DFT results

Calculations on cleavage along the (10-10) plane of ZnO (zinc oxide) in P63mc (wurtzite, cleaved across the 1.87 Å interlayer spacing, mixed Zn/O termination on both faces) with r2SCAN (remark: not checked against measurements) yield an ideal work of separation to form two surfaces relaxed with (1×1) periodicity of 2.21 J m-2, an unrelaxed work of separation (both surfaces combined) of 2.92 J m-2, a σ_max of the rigid traction–separation curve of 23.3 GPa, a critical opening δc at peak cohesive stress of 0.45 Å and an unrelaxed cleavage energy per broken bond of 1.54 eV.
With LDA on r²SCAN+rVV10 geometries, we obtain for a polar o-phase (Pca21) HfO2 (111) film with 5 layers of metal ions and vacuum on both sides (polar axis along c, 3 H2O adsorbed on each surface and 1 H⁺ transferred from the positive to the negative surface per 45 Å² cell) (remark: not checked against measurements) a surface formation energy (mean of both faces, relative to the crystal and free H2O at 0 K) of -0.28 J m-2, an energy with respect to the bulk monoclinic (P21/c) phase and isolated H2O at 0 K of -30.3 meV per cation, a polymorph energy of the bulk from which the slab was cut, measured from the monoclinic (P21/c) bulk of 48.6 meV per cation and a change in total energy per cell when the adsorbate-free film takes up H2O (negative if stabilizing) of -10.935 eV.
Calculations on the elementary step AlH2Cl* + * → AlH2* + Cl* on RuAl(100) with Al termination with harmonic transition-state theory on optB88-vdW//rev-vdW-DF2 (remark: the same calculation in rev-vdW-DF2 missed its lab check on barriers) yield a lg(k_fwd/s⁻¹) at 200 °C of 7.6, a lg(k_fwd/s⁻¹) at 300 °C of 8.4, a lg(k_fwd/s⁻¹) at 400 °C of 9.0, a log10 of the reverse rate constant in s⁻¹ at 300 °C, per site at unit coverages of 9.3 and a log10 of the reaction probability per gas-surface collision at 300 °C of 0.0.
Calculations on interstitial silicon just below the molybdenum (111) surface (areal silicon concentration 1.9 nm⁻², lowest-energy configuration with the atom 2.15–4.3 Å below the surface) with rev-vdW-DF2 yield a vibrational wavenumber of Si in the frozen host (lowest of its three modes) of 368 cm⁻¹, a middle of three vibrational eigenfrequencies with only the Si atom free to move of 385 cm⁻¹ and a largest of the three silicon vibration frequencies in the rigid-lattice approximation of 570 cm⁻¹.